BexV1−xSe (x = 0.933) (F-43m), random-alloy phase
functional: r²SCAN
ΔH_mix: 27.3 meV atom⁻¹
ΔH_mix/[x(1 − x)]: 0.876 eV per shared site
total spin moment per atom: 0.10 μ_B/atom
mass per unit volume: 4.26 g/cm^3
relative volume of mixing ΔV_mix/V_Vegard: 0.5 %

hexagonal GaTe (P63/mmc), Sb on Te's site
functional: DD-RSH-CAM
ε(0/−) − E_v: 0.04 eV
E_c − ε(0/−): 1.07 eV

zinc-blende indium phosphide, vacancy–Se complex (V_In–Se_P)
functional: HSE
remark: Se_P–v_In can rearrange into a lower defect
ε(0/−) − E_v: 0.43 eV
E_c − ε(0/−): 0.92 eV
ε(−/2−) − E_v: 0.70 eV
E_c − ε(−/2−): 0.65 eV

Fe3Ge (Pm-3m), neutral Fe vacancy, Fe-rich
functional: r²SCAN
defect formation energy (no ionic relaxation): 1.42 eV
change in total magnetic moment: -2.7 μ_B